According to r²SCAN, Yb2InGe2 (P4/mbm) has a bulk modulus B0 of 62 GPa. At the r²SCAN level, monoclinic CaTi3N4 (C2/m) shows a bulk modulus B0 of 212 GPa. At the r²SCAN level, Li2WO4·H2O (P1) shows a bulk modulus B0 of 27 GPa. At the r²SCAN level, La5Cu4P4O4Cl2 (I4/mmm) shows a bulk modulus B0 of 87 GPa. According to PBEsol, cubic IrAlSi (F-43m) has a bulk modulus B0 of 178 GPa. According to r²SCAN, tetragonal Ti2Tc (I4/mmm) has a bulk modulus B0 of 155 GPa. According to r²SCAN, Ag7Sb (P-6m2) has a bulk modulus B0 of 93 GPa. At the r²SCAN level, perovskite CdSnO3 shows a bulk modulus B0 of 186 GPa. In the lab, CdSnO3 (phase not stated) shows a bulk modulus of 185 GPa.